W (110), bare, trichloro(cyclopentadienyl)hafnium adsorbed on a full inhibitor layer of (dimethylamino)trimethylsilane (bound by SiMe3(NMe2) → SiC5H14N* + ½ H2; 2.0 per nm²), less one molecule per cell,, 1.48 nm² supercell by transition-state theory on r2SCAN+rVV10 (remark: not checked against measurements; with estimated vibrations) => Arrhenius E_a for molecular desorption at 250 °C 3.07 eV, log10(A_des / s⁻¹) for molecular desorption at 250 °C 18.7, log10 of the rate constant for non-dissociative desorption in s⁻¹ at 150 °C -18.0, log10 of the rate constant for non-dissociative desorption in s⁻¹ at 250 °C -11.0, log10 of the rate constant for non-dissociative desorption in s⁻¹ at 350 °C -6.2